Ru in P6$_3$/mmc, defect pair of copper and off-center chlorine, each replacing one ruthenium atom,, supercell of 96 sites, pair distance 2.81 Å, ideal sites 2.71 Å apart, 1 shared host neighbour, Cl with 3 neighbouring Ru; r2SCAN (remark: this method missed its lab check on indium's pairs in Cu and Ag; may include binding to the vacancy beside Cl); binding energy of the complex (positive if association is favoured) 0.331 eV